{"compound": "YNiF₅", "space_group": "#15", "system": "(110)-oriented surface, film thickness 10.1 Å", "method": "LDA+U", "remark": "not the ground state", "ionization energy [eV]": 8.51}
{"compound": "Zr₂MoCu", "space_group": "#225", "system": "vanadium replacing Mo, 1 of 8 replaced", "method": "r2SCAN", "average DOS within approximately ±0.4 eV of the Fermi level [states/eV per atom]": 0.706, "spin polarization near the Fermi level [%]": -2.19, "max. atomic spin moment ms [μ_B]": 2.419}
{"compound": "Hf6PdGa2", "space_group": "P-62m", "system": "(10-10) surface, 13.5 Å film", "method": "HSE06", "average DOS within approximately ±0.2 eV of the Fermi level [states/eV per atom]": 0.646}
{"compound": "ZrPdSi", "space_group": "#62", "system": "vanadium replacing Zr, 1 of 8 replaced", "method": "HSE06", "calculated energy gap between occupied and unoccupied states [eV]": 0.000, "total spin moment ms of the cell [μ_B]": 1, "max. atomic spin moment ms [μ_B]": 2.042}